{"formula": "aqueous [WO(C6H4O2)(OH)(H2O)2]", "case": "distorted octahedral, doublet, ligand bound by 2 phenolic O; ligand, in any protonation state: catecholate", "xc": "B3LYP-D4/C-PCM with no outer waters", "shortest bond length from W to the ligand's phenolic O [Å]": 1.978, "longest bond length from W to the ligand's phenolic O [Å]": 2.028, "bond length R(W–O_oxo) [Å]": 1.727, "W–O(hydroxide) bond distance [Å]": 1.966, "r_min(W–O_water) [Å]": 2.177, "greatest tungsten–oxygen bond length to an aqua ligand [Å]": 2.361}